First-principles data

Formula & Symmetry & Functional & Result \\
\hline
monoclinic FeNaSe$_{2}$ & C2/c & r²SCAN shifted to the HSE06 gap & refractive index in the long-wavelength limit 2.55; electronic contribution to the dielectric constant 6.50; refractive index at 589 nm 3.09; double refraction at long wavelengths 0.336; optical anisotropy Δn (589 nm) 0.487; absorption threshold for vertical transitions at α = 1 μm⁻¹ 2.30 eV \\
tetragonal GaPd$_{2}$Zr$_{2}$Sb & I$\bar{4}$2d & r²SCAN & Zr-site V$_{zz}$ 2.61 ×10²¹ V/m²; asymmetry parameter of the electric field gradient at Zr 1; Zr NQCC (absolute value) 11.1 MHz; position of the highest-frequency peak in the zirconium NQR spectrum 2.94 MHz; Ga-site V$_{zz}$ -0.97 ×10²¹ V/m²; asymmetry parameter of the electric field gradient at Ga 0.00 \\
AgCuIn2S4 & I-4 & r²SCAN & avg. Bader vol. (Ag) 22.2 Å³; avg. Bader vol. (Cu) 14.4 Å³; avg. Bader vol. (In) 19.1 Å³; avg. Bader vol. (S) 27.0 Å³ \\
K2UZr2Te6 & C2/m & r²SCAN+rVV10 & calculated band-gap energy 0.00 eV \\